Simulation summary

| crystal | space group | case | theory | remark | result |
|---|---|---|---|---|---|
| Ba3TiS5 | I4/mcm, tetragonal | Ba_i defect | r²SCAN+rVV10 with HSE06 band edges | further charges may be stable | unpaired electrons (charge +2) 0.00; unpaired electrons (charge +1) 1 |
| Na2Ba2UO2S4 | P-1 | O vacancy | r²SCAN with HSE06 band edges | further charges may be stable | unpaired electrons (charge +2) 0.00; unpaired electrons (charge +1) 1; unpaired electrons (charge 0) 2 |